At the DFT (r2SCAN) level, a (110)-oriented film of CsI (cesium iodide) (around 10 angstroms thick, outermost cesium swapped out for potassium) shows a valence band maximum below the vacuum level of 5.45 eV. At the DFT (r2SCAN) level, Ga2In3AlP2Sb4 [C2] (remark: doubtful: the gap is so narrow that the bands may be inverted) shows a directional harmonic mean hole mass ⟨1/mh*⟩⁻¹ of 0.083 m_e. At the WC level, Zr5TiO6 (zirconium titanium oxide) [P-6] shows a density of states N(E) averaged over approximately EF ± 0.4 eV of 0.131 states/eV per atom. According to PBE+D3(BJ), Cr at the Mo position (Cr_Mo) (site 3 of 3) in ordered W0.25Mo0.75S2 [Pmm2] (16.7% Cr doping) (remark: doubtful) has a calculated widest DOS gap near the Fermi level EF of 0.597 eV and a calculated highest occupied to lowest unoccupied eigenvalue gap of 0.597 eV.